Simulation summary

Task: estimate the DFT (PBE) result for La2V2O9 [C2/m] (at 2.5 GPa).
Answer: density of states within about 0.4 eV of the Fermi level 0.116 states/eV per atom

Q: What does DFT (PBE) give for MnTe [Cmcm]?
A: The density of states within about 0.4 eV of the Fermi level is 0.657 states/eV per atom and the largest spin moment on one atom is 3.550 μB.
In the lab, MnTe (NiAs type, P63/mmc) shows an ordered moment of 5 μB (for Mn).

Task: estimate the DFT-LDA result for VSeTe [P$\bar{6}$m2, no. 187] (P$\bar{6}$m2 configuration, 5% heteroatomic pairs).
Answer: density of states within about 0.4 eV of the Fermi level 0.624 states/eV per atom, spin polarisation near the Fermi level -18.25 %, largest spin moment on one atom 1.008 μB and energy relative to the P-6m2 order with 30% unlike pairs -8.050 meV/atom

Task: estimate the DFT (PBE) result for VCrS$_{4}$ [Imma, no. 74] (under an applied pressure of 2 GPa).
Answer: density of states within about 0.4 eV of the Fermi level 0.613 states/eV per atom, spin polarisation near the Fermi level 16.31 % and largest spin moment on one atom 2.135 μB